Simulation summary

| compound | symmetry | system | method | remark | result |
|---|---|---|---|---|---|
| hafnium zirconate | Cmmm | Pb-for-Hf substitution (Pb<sub>Hf</sub>) | DD-RSH-CAM | this charge state isn't settled | d<sub>NN</sub>(Pb–O) at q = +2 2.03 Å; lead displacement from the lattice site in the +2 charge state 0.36 Å; d<sub>NN</sub>(Pb–O) at q = +1 2.10 Å; lead displacement from the lattice site in the +1 charge state 0.14 Å; d<sub>NN</sub>(Pb–O) at q = 0 2.12 Å; lead displacement from the lattice site in the 0 charge state 0.00 Å |
| B-tantalum(V) oxide | - | Pb-for-Ta substitution (Pb<sub>Ta</sub>) | r²SCAN | - | d<sub>NN</sub>(Pb–O) at q = -3 2.23 Å; lead displacement from the lattice site in the -3 charge state 0.18 Å |
| hafnium dioxide | P4<sub>2</sub>/nmc | Pb-for-Hf substitution (Pb<sub>Hf</sub>) | DD-RSH-CAM | this charge state isn't settled | d<sub>NN</sub>(Pb–O) at q = +2 2.04 Å; lead displacement from the lattice site in the +2 charge state 0.27 Å; d<sub>NN</sub>(Pb–O) at q = 0 2.08 Å; lead displacement from the lattice site in the 0 charge state 0.00 Å; d<sub>NN</sub>(Pb–O) at q = -2 2.41 Å; lead displacement from the lattice site in the -2 charge state 0.00 Å |
| cubic perovskite strontium titanium oxide | - | Pb-for-Sr substitution (Pb<sub>Sr</sub>) | DD-RSH-CAM | - | d<sub>NN</sub>(Pb–O) at q = 0 2.65 Å; lead displacement from the lattice site in the 0 charge state 0.05 Å |